DFT results

compound  system  functional  remark  result
O vacancy near the amorphous Al2O3/amorphous InGa3Zn2O8 interface  at a depth of 0.7 Å in amorphous Al2O3 from interface 1, 3-fold coordinated by Al  TASK  one site in one model; one charge is only metastable; the same calculation in HSE06 missed its lab check  transition level above valence band of amorphous InGa3Zn2O8 (+1/0) 2.75 eV
V_O–2H complex near the interface of a-HfO2 on a-InGa3Zn2O8  z = 2.0 Å into amorphous HfO2, with z = 0 at interface 1  HISS  one site in one model; one charge is only metastable; the same calculation in HSE06 missed its lab check  transition level above valence band of amorphous InGa3Zn2O8 (+2/0) 4.39 eV